formula, symmetry, system, theory, remark, result
YSeF, P2_1/m, "(012) surface, F termination above Se, from the bulk band edges", r²SCAN, -, ionization energy 6.0 eV
SrCuScSe2S, Cmcm, "F on Se's site, in the growth that favours it most", r2SCAN with HSE06 band edges, -, formation energy with Fermi level at valence band top (charge +1) 0.68 eV; formation energy with Fermi level at valence band top (charge 0) 2.27 eV; formation energy with Fermi level at valence band top (charge -1) 4.59 eV
C16H12MnN2O4, P-1, "(112) surface, H (out of CH) termination above O (out of OH2), N, half a plane of C, H, 2 H (out of OH2), C (out of CH) and C, from the bulk band edges", r2SCAN+rVV10, -, electron affinity 3.8 eV
Rb2Ni(SeO4)2·6H2O, P2_1/c, "(10-2) surface, half a plane of H termination above half a plane of H and H, from the bulk band edges", r2SCAN+U, -, electron affinity 2.1 eV
MgHg3S4, P-43m, Mn on Mg's site, r2SCAN+rVV10 with HSE06 band edges, "Its formation energy is below zero at every Fermi level, so either the crystal takes up this defect in bulk, or a competing phase that would limit it isn't listed", emission width at 300 K (electron capture at charge +1) 0.33 eV
Gd2Tl, P63/mmc, "(11-20) surface, ending in Gd2Tl over Gd2Tl", r²SCAN, -, surface energy 0.9 J/m2
Y2Mo3Si4, P2_1/c, "(100) surface, Si termination above Y", r²SCAN, -, outer atoms move out from slab middle (Si) -0.03 Å
Cu2CdGeTeSe3, Cm, "(20-1) surface, CdSe2 termination above Ge, from the bulk band edges", r2SCAN+rVV10, -, ionization energy 5.3 eV
Y2O2(CN2), P-3m1, "(0001) surface, O termination above Y, from the bulk band edges", HSE, -, electron affinity 1.6 eV
ordered GeTe0.8Se0.2, C2/m, "(11-1) surface, half a plane of Se termination above Ge", r2SCAN+rVV10, -, outer atoms move out from slab middle (Se) -0.24 Å
Sc6Al2N, Fm-3m, "(100) surface, Sc2Al2 termination above Sc4N", r²SCAN, -, work function 3.2 eV
ZnS, P3m1, "S–Zn antisite pair, charge: 0", r²SCAN, "ends as another defect, in which an exchanged atom lies far from the site that it was given", energy to exchange two nearby atoms 7.11 eV
Ta2Au, P4_2/mnm, "(110) surface, Ta6Au2 termination above TaAu2", r²SCAN, -, work function 4.4 eV
YBO2Se, Cmc21, Se vacancy, DD-RSH-CAM, further charges may be stable, transition level above valence band (+2/+1) 2.36 eV; transition level below conduction band (+2/+1) 1.95 eV; transition level above valence band (+1/0) 3.24 eV; transition level below conduction band (+1/0) 1.07 eV
Tl3VSe4, I-43m, "(110) surface, half a plane of Tl termination above Se", r2SCAN+rVV10, -, calculated gap at face 1.76 eV
BiSnBS4, P21, "S vacancy, site 2a at 0.1 0.48 0.92", r2SCAN+rVV10 with HSE06 band edges, further charges may be stable, zero phonon line (electron capture at charge +1) 1.24 eV; relaxation energy (electron capture at charge +1) 0.57 eV; mean phonon energy (electron capture at charge +1) 17 meV; lower bound on the Huang Rhys factor (electron capture at charge +1) 32.7; classical barrier to nonradiative capture (electron capture at charge +1) 0.20 eV; emission peak if radiative (electron capture at charge +1) 0.67 eV
In5Bi2Te, Cm, "(001) surface, half a plane of In termination above 2 Bi", r2SCAN+rVV10, -, work function 4.0 eV
LaMnSi2, Cmcm, "(150) surface, Mn termination above Si", r²SCAN, -, tensile surface stress averaged over directions 0.9 N/m
Ti0.5Ta0.5C, Fm-3m, random alloy, r²SCAN, -, energy of formation -0.9 eV/atom
β-Si3N4, -, "H-on-N substitution, 2c site (1/3, 2/3, 0.25), most favorable growth conditions for the defect", r2SCAN with HSE06 band edges, -, formation energy with Fermi level at valence band top (charge +2) -0.24 eV; formation energy with Fermi level at valence band top (charge +1) 2.00 eV; formation energy with Fermi level at valence band top (charge 0) 3.95 eV; formation energy with Fermi level at valence band top (charge -1) 8.56 eV; formation energy with Fermi level at valence band top (charge -2) 12.85 eV; formation energy with Fermi level at valence band top (charge -3) 18.66 eV
Ba2CaC6O6N6, R-3, "(01-15) surface, O termination above O and N", r²SCAN, -, surface energy 0.4 J/m2
YNi4B, P6/mmm, "(10-11) surface, Y termination above Ni", r²SCAN, -, work function 3.2 eV
Ag2PSe3, P212121, "Se vacancy, site 4a at 0.24 0.2 0.79", r2SCAN with HSE06 band edges, -, transition level above valence band (0/-2) 1.29 eV; transition level below conduction band (0/-2) 0.58 eV
Sr2Zr3O8, C2/m, "Zr self-interstitial, in the growth limit that most favours this defect", r2SCAN with HSE06 band edges, -, formation energy with Fermi level in mid gap -2.71 eV
YMg2Co, P-1, "(001) surface, Mg termination above Mg and Y", r²SCAN, -, tensile surface stress averaged over directions 0.0 N/m
AgCuZnSiTe4, I-4, -, r2SCAN+rVV10 with HSE06 band edges, only lower bounds, p type limit above valence band -0.08 eV; n type limit below conduction band 0.75 eV
Co2AlSi2, P-3m1, "(10-10) surface, ending in half a plane of Al over CoSi", r²SCAN, -, tensile surface stress averaged over directions 2.2 N/m
AgCuIn2S4, I-4, "Ag–Cu antisite pair, charge: 0", r²SCAN, -, energy to exchange two nearby atoms 0.04 eV
Bi3SbGeTe7, P-3m1, random alloy, r2SCAN+rVV10, -, energy of formation -0.2 eV/atom
V5Ge3, I4/mcm, dilute Te solute, r²SCAN, it replaces Ge, heat of solution at saturation 1.54 eV; change of volume 7.4 Å³ per solute atom
Zr5Sn3Se, P63/mcm, "(0001) surface, ending in half a plane of Zr2Se over Zr3Sn3", r²SCAN, -, outer atoms move out from slab middle (Zr) -0.29 Å; outer atoms move out from slab middle (Se) 0.18 Å
Sc3PtSi3, Pnma, isolated Ca impurity, r²SCAN, it replaces Sc; with a chemical potential of -1.75 eV for the replaced atom, heat of solution from its element -0.73 eV